Simulation summary

1. amorphous In-Zn-O with In:Zn = 1:3, O atom (bonded to 1 In and 3 Zn; 3.94 Å from the defect) at an O vacancy (charge 0; the missing O was bonded to 2 In and 2 Zn; nearest metals In at 1.5 Å, In at 2.0 Å, Zn at 2.5 Å, Zn at 2.9 Å and Zn at 3.0 Å): HSE06 on r2SCAN geometries (remark: such values missed their lab check; a learned potential made the glass; includes a lasting rearrangement of the glass) NQCC C_Q for ¹⁷O 3.74 MHz
2. a single W adatom at an A step (with a square microfacet) of Re(0001): transition-state theory on RPBE with r2SCAN+rVV10's prefactor (remark: the same calculation in r2SCAN+rVV10 missed its lab check on barriers) terrace site-to-site jump frequency per path at 25 °C 18000 s⁻¹, terrace site-to-site jump frequency per path at 100 °C 760000 s⁻¹, terrace site-to-site jump frequency per path at 250 °C 5.7e+07 s⁻¹, terrace site-to-site jump frequency per path at 400 °C 6.1e+08 s⁻¹
3. Mo(C6H6)2(ads) on NH-precovered Mo(321) with a NH areal density of 10.8 × 10^14 cm⁻², lateral cell area: 1.67 nm²: rev-vdW-DF2 (remark: an adsorbed state may be short-lived; it may split as it lands) longest Mo-C bond length in the adsorbate 2.28 angstrom, carbon–carbon bond length in the adsorbate 1.42 angstrom
4. single interstitial Rh atom in a-AlN, for q = -1, averaged over cells with only the lowest-energy site of each counted: r²SCAN (remark: this method missed its lab check; a learned potential made the glass) nearest-neighbor distance of Rh 2.13 angstrom
5. amorphous In-Ga-Zn oxide (In:Ga:Zn = 1:1:4), O atom (bonded to 1 In, 1 Ga and 2 Zn; 3.72 Å from the defect) at interstitial H (charge +1; as a hydroxyl; nearest metals Zn at 2.4 Å, In at 2.5 Å, Zn at 2.5 Å, In at 2.6 Å and Zn at 2.7 Å): HSE06 on r2SCAN geometries (remark: such values missed their lab check; a learned potential made the glass; includes a lasting rearrangement of the glass) NQCC C_Q for ¹⁷O 3.77 MHz
6. hafnon (hafnium silicate), Hf-site K (K_Hf): r²SCAN N_unpaired (q = +1) 0.0, N_unpaired (q = -2) 1, N_unpaired (q = -3) 0.0
7. Si(111) with an on-top H monolayer (one per top Si) plus an additional 5.2 HCl per nm², recoil ejection of H from the surface, H atom 2.27 Å below the topmost atom, with 1 H-Si bond to the surface, 4.203 eV recoil along the outward surface normal, 1.15 nm² cell, 0 K, single trajectory: r2SCAN molecular dynamics local magnetic moment in the atomic spheres of the H at 1.94 fs 0.00 μB, local magnetic moment in the atomic spheres of the H at 4.11 fs 0.00 μB, local magnetic moment in the atomic spheres of the H at 6.85 fs 0.00 μB, local magnetic moment in the atomic spheres of the H at 11.13 fs 0.32 μB, local magnetic moment in the atomic spheres of the H at 17.61 fs 0.35 μB, local magnetic moment in the atomic spheres of the H at 29.04 fs 0.35 μB
8. Al2SbAs (P-4m2), As-site I (I_As), alloy with an ordered atomic arrangement: DD-RSH-CAM (remark: spin-orbit coupling matters here, and is left out; a less sure level; may be too deep) charge-state transition level (2+/1+) referenced to the VBM 1.25 eV, charge-state transition level (2+/1+) under the CBM 0.17 eV